Simulation summary

* Li2HfTiIr2Sn2 (P-4m2): r²SCAN electron effective mass 1.10 m_e